DFT results

Compound & Symmetry & Method & Result \\
\hline
ZrAgB & R3m, No. 160 & r2SCAN & nearest neighbours (B–B) 1.84 Å; nearest neighbours (Zr–B) 2.51 Å; nearest neighbours (Ag–Ag) 2.87 Å \\
Nb$_5$Se$_4$ & I4/m, No. 87 & r2SCAN & elastic constant (C16) 20.3 GPa \\